Computed values

harmonic transition-state theory on rev-vdW-DF2 gives the reaction Pt(CH3)2(CO)2* → Pt(CH3)(CO)2* + CH3* on Si-terminated PtSi(011) (axes b < a < c) precovered with 15.8 Si per nm² (1.58 nm² cell) (remark: this method missed its lab check on clean surfaces' barriers; the barrier may be too high, as the path starts above the reactants' lowest state; the surface itself rearranges; the search may have missed a lower arrangement of the layer; may be too fast, as any rise to the separated fragments isn't counted) a log10 of the probability of reaction per surface impingement from the gas at 300 °C of -2.1.

r2SCAN ΔSCF on r2SCAN+rVV10 geometries predicts that an O atom (bonded to O and 2 Hf of the surface) of adsorbed atomic O on hydroxylated monoclinic (-111) HfO2 with surface densities of 2.3 × 10¹⁴ cm⁻² terminal OH, 2.3 × 10¹⁴ cm⁻² bridging OH and 2.3 × 10¹⁴ cm⁻² H2O (coverage 0.76 per nm²) (remark: not checked against measurements; less sure, as electrons probably drifted into a level that the hole pulls down) has an O 1s BE shift from O with 2 bonded H neighbors in H2O vapor of -2.86 eV and a core-hole screening part of the O 1s CLS relative to O coordinated to 2 H in an isolated H2O molecule of -4.07 eV.

r2SCAN+rVV10 predicts that an MFM capacitor at 0 V (ferroelectric: Pca21 Hf0.5Zr0.5O2 (111), both electrodes: Ir (111)) (6 cation planes thick, ordered alloy, fcc Ir strained to fit the film, abrupt single-domain model, polarization counted from cubic fluorite, with 1/2 F added for each outermost cation at its top interface, polarized away from the top interface, at the interface that the polarization points away from) (remark: not checked against measurements) has a maximum O–cation rumpling at the film's termination (positive for O outward) of 1.97 Å.

transition-state theory on r2SCAN+rVV10 gives the etch step CF3I(g) → CF3 (on 1 In) + I (on 1 P) (CF3I breaking its C-I bond) on pristine InP(110) surface (1.47 nm² cell) (remark: not checked against measurements) a lg(r/s⁻¹) per free surface site at 25 °C, starting from the gas at a pressure of 1 Torr of -3.8, a lg(r/s⁻¹) per free surface site at 250 °C, starting from the gas at a pressure of 1 Torr of -1.5, a lg(r/s⁻¹) per free surface site at 600 °C, starting from the gas at a pressure of 1 Torr of -0.1, a lg(k/s⁻¹) at 25 °C, reactant already adsorbed of -2.9, a lg(k/s⁻¹) at 250 °C, reactant already adsorbed of 3.7 and a lg(k/s⁻¹) at 600 °C, reactant already adsorbed of 7.3.

ωB97X-D3(BJ) gives the gas-phase protolysis Ti(OH)2F2 + H2O → Ti(OH)3F + HF a Ti–O internuclear separation for the new bond in the first-listed product of 1.79 Å, a Mayer bond order of the first product's new titanium–oxygen bond of 1.07, a first product's Hirshfeld charge on titanium of 0.73 e, a length of the newly formed H–F bond in the second product of 0.93 Å and a Mayer bond order of the new H-F bond in the second product of 0.97.

rev-vdW-DF2 predicts that Ru/Si-terminated CsCl-type RuSi(110) precovered with 13.4 O per nm², with SiH3CH3 adsorbed (0.97 nm² cell) (remark: the surface itself rearranges; the layer rearranges into a lower form than its reference; it may split as it lands; may include a further rebuilding of the surface) has an internal C-H bond length of the adsorbate of 1.10 Å, an internal C-Si bond length of the adsorbate of 1.88 Å and a longest intra-adsorbate Si-H bond length of 1.50 Å.

r2SCAN+rVV10 on rev-vdW-DF2 geometries gives an ordered monolayer of the phosphonic acid C18H39O3P (R-PO(OH)2 → RPO3H* + H*, R = octadecyl, H* on a surface anion) on bare tetragonal SrTiO3(001), TiO2-ended (2.2 molecules per nm², 2 per cell) (remark: not checked against measurements) a SAM formation energy per molecule vs the unfunctionalized surface and gas-phase precursor (negative if exothermic) of -4.59 eV.

B3LYP-D4/C-PCM gives the third transition state of the In-O bond rupture mechanism in the wet etching of In2O3 by aqueous HF2⁻ (cluster model In(OH)F(H2O)-OIn(OH)2(H2O)) (3 further explicit waters, etchant at 1 mol/L, a path on which the metal first binds the new group; at this point: In-O breaks) a length of the In–O bond to the leaving group of 3.161 Å and a magnitude of the unstable-mode frequency of 68 cm-1.

rev-vdW-DF2 predicts that SiHCl2 adsorbed on the PF3-precovered Si-terminated CoSi2(111) surface (1.8 PF3/nm²) (1.12 nm² cell) has a net atoms-in-molecules (AIM) charge of the adsorbate of -0.10 e, a Δφ on adsorption of 0.29 eV and a harmonic ν_max of the adsorbate of 2100 cm-1.

DFT (r2SCAN) predicts that a Ga atom (bonded to 5 O; 3.84 Å from the defect) at an O vacancy holding one H (charge -1; as H on metal; the missing O was bonded to 1 In, 1 Ga and 1 Zn; nearest metals In at 1.8 Å, Zn at 2.1 Å, Ga at 2.3 Å, In at 3.2 Å and In at 3.3 Å) in amorphous In-Ga-Zn oxide (In:Ga:Zn = 2:3:1) (remark: such values missed their lab check; a learned potential made the glass; it may ionize in a larger cell; metals trap two of the electrons, and in HSE06 such forms are almost never as stable as charge +1; includes a lasting rearrangement of the glass) has a nuclear quadrupole coupling constant C_Q of ⁷¹Ga of -11.5 MHz and a quadrupole asymmetry parameter η of 0.69.

rev-vdW-DF2 predicts that the reaction Sc(N(CH3)2)3* → Sc(N(CH3)2)2* + N(CH3)2* on Al/Sc-terminated Al3Sc(111) precovered with 5.4 C2H5 per nm² (2.03 nm² cell) (remark: this method missed its lab check on clean surfaces' barriers; the layer rearranges into a higher form than its reference, and a lower one may exist) has an ETS − EIS, with the adsorbed reactant as initial state of 1.95 eV and a transition-state energy referenced to the vapor-phase reactant of 0.99 eV.

PBEsol on HSE06 geometries predicts that the Ge_{Al}-V_{Al} complex in AlN (charge +1, spin 3/2, about Cs symmetry, nucleus: Al with 4 N at 1.87 to 1.89 Å, 1.88 Å from the atom with the most spin, mean of 2 alike) (remark: the isotropic part lacks core polarization) has a ²⁷Al Fermi contact coupling A_iso of -7.90 MHz and a b(²⁷Al) = (A∥ − A_iso)/2 of 0.34 MHz.

HISS gives an O vacancy with added 2 H near the interface of GeO2 on Ge(001) (0.4 Å into the amorphous GeO2 from interface 1) (remark: one site in one model; shallow levels aren't counted) a preferred charge state for a Fermi level at the Ge valence-band edge of 2 e and a stable defect charge at the n-type limit of the Ge gap (EF = E_CBM) of 0.00 e.

r2SCAN + transition-state theory gives hydrogen interstitial (H_i) in a-In-Ga-Zn-O with In:Ga:Zn = 2:1:1 (171-atom sample no. 8) (remark: a learned potential made the glass; the activation energy is too high, to judge by measurements) a log10 of the defect diffusion coefficient in cm²/s for charge state +1 at 100 °C of -21.0.

DFT (r2SCAN) gives N diffusion in bulk fcc Ir (remark: this method missed its lab check) a ΔE_sub of N relative to the most stable N state there of 0.93 eV and an E(N_i) − E(most stable N state there) of 0.00 eV.

DFT (LDA) gives Janus monolayer PbSnS2 of SnS type with Sn–S in the top sublayer and Pb–S in the bottom sublayer (in a form with no polar shift, on the polar form's lattice) (remark: not checked against measurements) an energy relative to the polar phase of 1.41 meV per 4-atom cell.

r2SCAN+rVV10 predicts that the reaction Zn-O + HF → Zn-F + H-O of one molecule with one Zn-O bond in Zn2SiO4 (amorphous) (at one 2.05 Å bond picked as typical, with the attacked Zn bonded to 4 O, and the leaving O to 1 Si and 2 Zn at angles of 104° and 116° to the bond, with the molecule beside it, before it reacts) (remark: a learned potential made the glass) has a separation between the Zn under attack and the departing O of 2.04 Å, a r(Zn_attacked–F_molecule) of 3.30 Å, a distance between the F of the molecule and the transferred H of 0.99 Å and a distance between the leaving O and the transferred H of 3.41 Å.

PBEsol on HSE06 geometries predicts that Be on C's site next to Ge on C's site in C (Fd-3m) (charge -1, spin 1/2, about C3v symmetry, nucleus: Ge with 3 C at 1.80 Å and 1 Be at 1.88 Å, part of the defect and with the most spin) (remark: the isotropic part lacks core polarization) has an isotropic component of the germanium-73 hyperfine tensor of -250 MHz and a b(⁷³Ge) (hyperfine tensor with A∥ = a + 2b) of -23.6 MHz.

hybrid DFT (HSE06) predicts that the Al_{Mg}-V_{Mg} complex in MgO (in its lowest form at each charge) (remark: the supercell may bias an open shell's anisotropy; not checked against measurements) has a minimum dE_f/dε over defect orientations for biaxial tensile strain in the (001) plane, charge state 0 of 31 meV/%, a largest (most positive or least negative) strain derivative of the formation energy among defect orientations, (001) biaxial tension, q = 0 of 41 meV/%, a strain derivative of the defect formation energy for uniaxial stress along [110] (tensile strain positive), charge state 0, minimum over defect orientations of 1 meV/% and a strain sensitivity of the defect formation energy under [110] uniaxial tensile stress, signed maximum over orientations (q = 0) of 28 meV/%.

r2SCAN+rVV10 gives a single Ru adatom on a (1×1) Ag bilayer on Ru(0001) (remark: not checked against measurements; the adatom is only metastable, as it can enter the surface; the adatom is metastable, as it's lower once it enters or rearranges the surface; the added element's arrangement is assumed) an activation energy for adatom hopping along the easiest direction of 0.038 eV.

ωB97M-V/C-PCM//B3LYP-D4 predicts that Ge–Si bond cleavage in GeH2(SiH3)-SiH3 (a cluster model of SiGe) by HF2⁻ in aqueous solution (1 further explicit water, etchant at 1 mol/L, direct path with no adduct) (remark: this method missed its lab check; the change with temperature is unreliable; with so few waters the barrier may be far off; ωB97M-V's barriers for Ge and SiGe are far above those from measured etch rates) has a log₁₀(k_TST/s⁻¹) per bond (80 °C, [etchant] = 1 M) of -11.9.

harmonic transition-state theory on optB88-vdW//rev-vdW-DF2 predicts that *SiH4 + *F → *SiH3 + *HF on tetragonal MoSi2(112), Si-terminated, with 16.9 F/nm² preadsorbed (1.24 nm² cell) (remark: the same calculation in rev-vdW-DF2 missed its lab check on clean surfaces' barriers; the surface itself rearranges; the layer has a lower arrangement that the search missed; the layer rearranges into a lower form than its reference; may include a further rebuilding of the surface; the barrier may be too low, as DFT didn't follow the whole path) has a 200 °C forward rate constant per site at unit coverages, log10(k/s⁻¹) of -15.1, a 300 °C forward rate constant per site at unit coverages, log10(k/s⁻¹) of -10.2 and a 400 °C forward rate constant per site at unit coverages, log10(k/s⁻¹) of -6.8.

transition-state theory on HSE06-D3(BJ)//r2SCAN+rVV10 with a CCSD(T) cluster correction predicts that the reaction Si-H* + BCl3 → Si-Cl* + BHCl2 (ligand's swap with surface hydrogen) on Si(100)-2×1 fully terminated by H–Si–Si–H dimers (1.18 nm² cell) (remark: not checked against measurements) has a lg(k/s⁻¹) for passage over the barrier from the adsorbed state at 300 °C of 4.9 and a lg(k/s⁻¹) for passage over the barrier from the adsorbed state at 400 °C of 5.9.

hybrid DFT (HSE06) predicts that interstitial H near the Si3N4/Al0.25Ga0.75N interfaces on both polar faces (2.0 Å into the Al0.25Ga0.75N from interface 2, the N face, (000-1), of Al0.25Ga0.75N against Si3N4, bonded to 1 N at charge +1, bonded to 3 Al at charge -1) (remark: one site in one model; a metastable level; this method missed its lab check) has an optical (vertical) defect level for charge 0 → -1, referenced to the valence band edge of Al0.25Ga0.75N of 3.05 eV, a Franck-Condon shift in the final state of the 0 → -1 charge transition of 1.21 eV, an optical (vertical) defect level for charge -1 → 0, referenced to the valence band edge of Al0.25Ga0.75N of 1.02 eV, a Franck-Condon shift in the final state of the -1 → 0 charge transition of 0.82 eV and a ΔQ between the relaxed geometries of charge states 0 and -1 of 1.6 amu^½ Å.

LAK on r2SCAN geometries predicts that an In atom (neighbours O at 2.09, 2.13, 2.17, 2.32 and 2.44 Å; H at 1.79 Å; nearest metal Ga at 2.98 Å; 1.79 Å from the defect) at an O vacancy holding one H (charge 0; as H on metal; the missing O was bonded to 2 In and 1 Ga; nearest metals Ga at 1.9 Å, In at 2.3 Å, Zn at 2.7 Å, In at 2.7 Å and In at 3.6 Å) in amorphous InGaZnO4 quenched at 270 K/ps (remark: not checked against measurements; a learned potential made the glass; it may ionize in a larger cell; the isotropic part lacks core polarization; this form is never the stable one in HSE06) has an a_iso(¹¹⁵In) of 56.0 MHz, an A_min(¹¹⁵In) (hyperfine principal value of smallest magnitude) of 48.5 MHz, a ¹¹⁵In HFCC (intermediate-magnitude principal component) of 50.9 MHz and a largest-magnitude principal value of the ¹¹⁵In hyperfine tensor of 68.7 MHz.

DFT (r2SCAN) predicts that solute La atoms in tetragonal IrO2 (P4_2/mnm) (rich limits set by the pure elements or spontaneous vacancies, ignoring other compounds) (remark: this method missed its lab check; this route is in doubt) has a Q (V_Ir mechanism, equilibrium, Ir-rich, from the most stable site) of 7.39 eV and an equilibrium activation energy for diffusion by the Ir vacancy mechanism, relative to its most stable site (O-rich limit) of 4.53 eV.

LAK on r2SCAN geometries gives an O atom (bonded to 3 Ga; 3.79 Å from the defect) at an O vacancy holding two H (charge 0; as two H on metals; the missing O was bonded to 2 Ga and 1 Zn; nearest metals Ga at 1.8 Å, Ga at 2.4 Å, Zn at 2.6 Å, Ga at 3.0 Å and Ga at 3.6 Å) in amorphous In-Ga-Zn-O (In:Ga:Zn = 1:4:1) (remark: such values missed their lab check; a learned potential made the glass; includes a lasting rearrangement of the glass) a C_Q (e²qQ/h) of ¹⁷O of 4.92 MHz.

HSE06 ΔSCF on r2SCAN geometries predicts that an O atom (of a hydroxyl; neighbours Zn at 2.02 Å (which has 4 O), Zn at 2.06 Å (4 O), Zn at 2.07 Å (2 O); H at 1.017 Å; 1.02 Å from the defect) at interstitial H (charge -1; as a hydroxyl; nearest metals Zn at 2.5 Å, Zn at 2.5 Å, Zn at 2.6 Å, Zn at 2.6 Å and Zn at 2.9 Å) in amorphous Ga-Zn-O with Ga:Zn = 1:5 (remark: a learned potential made the glass; it may ionize in a larger cell; metals trap two of the electrons, and in HSE06 such forms are almost never as stable as charge +1; includes a lasting rearrangement of the glass; without the cell's charged background, about 0.2 eV higher per unit of positive charge) has an O 1s chemical shift in binding energy, referenced to the average of all O sites in the defect-free film of 0.66 eV.

r2SCAN on HSE06 geometries gives the Ge_{Y}-O_{i} complex in cubic Y2O3 (charge +2, spin 1/2, on the Y site with 6 O at a mean 2.28 Å, about C1 symmetry, nucleus: Y with 6 O at 2.21 to 2.41 Å, 2.33 Å from the atom with the most spin) a spin-up minus spin-down electron count in the atom's Voronoi cell of -0.007 electrons.

PBEsol on HSE06 geometries predicts that the B_{C}-Be_{Si} complex in 4H-SiC (4H polytype, charge 0, spin 1/2, on the hexagonal site of Si and the quasi-cubic site of C, about Cs symmetry, nucleus: C with 4 Si at 1.87 to 1.90 Å, 3.12 Å from the atom with the most spin, mean of 2 alike) (remark: this charge is never the stable one; probably depends on the cell's size) has a ¹³C Fermi contact term a of 2.13 MHz, a dipolar ¹³C hyperfine coupling constant T (A∥ = a_iso + 2T) of 3.71 MHz and a spin-up minus spin-down electron count in the atom's Voronoi cell of 0.033 electrons.

LDA + Landauer transport predicts that Co at the Σ3 (112)[1-10] symmetric tilt grain boundary in fcc Rh (substituting for Rh, 5.65 solute atoms per nm²) (remark: the same calculation in r2SCAN missed its lab check on pure metals' clean boundaries; the functionals differ widely on the added resistance; what a magnetic solute adds depends strongly on the functional; may not be converged) has a RA_↑ of 0.765 fΩ m² and a RA_↓ of 0.843 fΩ m².

r2SCAN on HSE06 geometries predicts that Al on Ga's site next to Fe on Ga's site in β-Ga2O3 (C2/m) (charge +1, spin 2, on the Ga site with 6 O at a mean 2.00 Å and the Ga site with 6 O at a mean 2.00 Å, about C1 symmetry, nucleus: O with 1 Fe at 1.86 Å, 1 Ga at 1.90 Å and 1 Al at 1.99 Å, 1.86 Å from the atom with the most spin) (remark: the ground state is unsure) has a spin-up minus spin-down electron count in the atom's Voronoi cell of 0.097 electrons.